LAK run on orthorhombic SnZn₃Se₂Te₂ (Amm2, orthorhombic) finished: directionally averaged hole effective mass (harmonic mean) = 0.569 m_0
SCAN+rVV10 run on orthorhombic Be₂PdO₄ (Cmmm, orthorhombic) finished: directionally averaged hole effective mass (harmonic mean) = 2.021 m_0
HLE16 run on Zr2Rh2AsP (P-4m2) finished: directionally averaged hole effective mass (harmonic mean) = 0.357 m_0
DFT-LDA run on Ca2HfSnO6 (C2/m) (remark: doubtful) finished: directionally averaged hole effective mass (harmonic mean) = 2.397 m_0
optB88-vdW run on rhombohedral Ba₂AuP (R3m, rhombohedral) (remark: doubtful) finished: directionally averaged hole effective mass (harmonic mean) = 3.186 m_0
DFT (PBEsol) run on monoclinic KSeBiS (Cm, monoclinic) finished: directionally averaged hole effective mass (harmonic mean) = 0.429 m_0, ω_max(Γ) of the simulation cell = 342.1 cm^-1
LMBJ run on rhombohedral Ca₂Zn₃Se₅ (R3m, rhombohedral) finished: directionally averaged hole effective mass (harmonic mean) = 0.764 m_0
WC run on rhombohedral In₃Al₂P₄Sb (R3m, rhombohedral) finished: directionally averaged hole effective mass (harmonic mean) = 0.213 m_0
DFT (PBEsol) run on rhombohedral SrMg₂TeO₆ (R3̄, rhombohedral) (remark: doubtful) finished: directionally averaged hole effective mass (harmonic mean) = 2.475 m_0
DFT (PBEsol) run on orthorhombic Mg₄HgSe₂Te₃ (Imm2, orthorhombic) finished: directionally averaged hole effective mass (harmonic mean) = 0.376 m_0, Hill shear modulus = 12.82 GPa, polycrystalline Young's modulus (Hill) = 34.83 GPa, Hill-averaged Poisson ratio = 0.358, longitudinal acoustic velocity (polycrystalline average) = 3.567 km s⁻¹
DFT (r2SCAN) run on tetragonal RbMgInF₄ (I4mm, tetragonal) finished: directionally averaged hole effective mass (harmonic mean) = 1.067 m_0
DFT (r2SCAN) run on triclinic Ca₂Sb₂O₇ (P1̄, triclinic) (remark: doubtful) finished: directionally averaged hole effective mass (harmonic mean) = 4.152 m_0
DFT (PBEsol) run on monoclinic Cs₄AuHCl₂ (P2/m, monoclinic) (remark: doubtful) finished: directionally averaged hole effective mass (harmonic mean) = 3.401 m_0
DFT (PBEsol) run on LaSb2O4Cl (P4/mmm) finished: directionally averaged hole effective mass (harmonic mean) = 0.744 m_0, Hill shear modulus = 33.54 GPa, polycrystalline Young's modulus (Hill) = 88.14 GPa, C11 = 175.3 GPa, C12 = 82.45 GPa
SOGGA run on trigonal AgRhS₂ (P3m1, trigonal) finished: directionally averaged hole effective mass (harmonic mean) = 0.875 m_0, relative energy E_rel (reference: R3̄m structure) = 59.59 meV atom⁻¹
DFT (r2SCAN) run on ThTlInF6 (P-6) finished: directionally averaged hole effective mass (harmonic mean) = 1.414 m_0, ω_max(Γ) of the simulation cell = 440.9 cm^-1
hybrid DFT (HSE06) run on monoclinic CdPb₃Se₂STe (Cm, monoclinic) (remark: doubtful) finished: directionally averaged hole effective mass (harmonic mean) = 0.616 m_0
TASK run on triclinic Lu₂IClBr₄ (P1, triclinic) (remark: doubtful) finished: directionally averaged hole effective mass (harmonic mean) = 2.179 m_0
DFT (PBEsol) run on monoclinic CsInSe (C2/m, monoclinic) finished: directionally averaged hole effective mass (harmonic mean) = 0.937 m_0
rVV10 run on monoclinic Sc₂SSeTe (P2₁/m, monoclinic) finished: directionally averaged hole effective mass (harmonic mean) = 0.363 m_0, Hill shear modulus = 18.08 GPa, polycrystalline Young's modulus (Hill) = 45.91 GPa, Hill-averaged Poisson ratio = 0.270
DFT-LDA run on InHgF3 (Pm-3m) (remark: doubtful) finished: directionally averaged hole effective mass (harmonic mean) = 0.766 m_0
r2SCAN+rVV10 run on ScLuTe3 (Cmc21) finished: directionally averaged hole effective mass (harmonic mean) = 0.373 m_0
DFT (r2SCAN) run on monoclinic ZnAl₂Se₂S₂ (P2, monoclinic) (remark: doubtful) finished: directionally averaged hole effective mass (harmonic mean) = 0.849 m_0
mBEEF run on monoclinic CsRbLi₂Zn₂S₄ (C2, monoclinic) finished: directionally averaged hole effective mass (harmonic mean) = 0.788 m_0, ΔE_mix vs. C2/c RbLiZnS₂ and C2/c CsLiZnS₂ = 3.186 meV atom⁻¹